According to HISS, rhombohedral Ga₄AlN₂Sb₃ (R3m, rhombohedral) has a calculated bandgap energy of 0.00 eV.

According to DD-r2SCANH, orthorhombic MgCd₃Te₄ (Pmm2, orthorhombic) has a calculated bandgap energy of 2.30 eV.

At the HSE06 level, orthorhombic LaBiAl₂O₆ (Imm2, orthorhombic) (+3% [100] uniaxial strain) shows a calculated bandgap energy of 4.80 eV.

According to optB86b-vdW, hexagonal PtZn₃ (P6₃/mmc, hexagonal) has a calculated bandgap energy of 0.00 eV.

Experimentally, unstrained BiNbO4 (phase not stated) has a band gap of 3.5 eV. At the HSE06 level, monoclinic BiNbO₄ (C2/c, monoclinic) (-2% biaxial strain parallel to (001)) shows a calculated bandgap energy of 3.72 eV.

According to HSE06, SrRhCoP2 (I-4m2) has a calculated bandgap energy of 0.00 eV.

At the HSE06 level, Au6LiAgZn4 (I4/mmm) shows a calculated bandgap energy of 0.00 eV.

According to r²SCAN, tetragonal GaAl₃As₂Sb₂ (P4̄m2, tetragonal) has a calculated bandgap energy of 1.23 eV.

According to rVV10, trigonal HfV₃S₃Se₅ (P3m1, trigonal) has a calculated bandgap energy of 0.00 eV.

At the HSE06 level, monoclinic TiP₄ (C2/m, monoclinic) (cell parameters taken from VP₄) shows a calculated bandgap energy of 0.00 eV.

According to r²SCAN, RuNi3Si8 (Pm-3m) (+2.4% biaxial strain in the (001) plane, other dimensions held) has a calculated bandgap energy of 0.00 eV.

According to M08-SO, Mg7ZnSi4 (P-43m) has a calculated bandgap energy of 1.69 eV.

According to HSE06, trigonal HgZn₃Te₄ (P3m1, trigonal) has a calculated bandgap energy of 1.25 eV.

According to DD-r2SCANH, orthorhombic HfGeO₄ (Cmmm, orthorhombic) has a calculated bandgap energy of 4.21 eV.

At the r2SCAN0 level, MgGeS2 (P63mc) (on the lattice of MgSnS2) shows a calculated bandgap energy of 2.92 eV.

At the vdW-DF-cx level, monoclinic NaLiAu₂F₈ (C2/m, monoclinic) shows a calculated bandgap energy of 2.30 eV.